Calculated properties

## RuCu3Zn4 in P4/mmm, neutral V_Zn defect, 32 atoms per supercell, pure elements as reference
AM05 results
remark: doubtful: it includes the strain energy of another functional's geometry
defect formation energy: 2.19 eV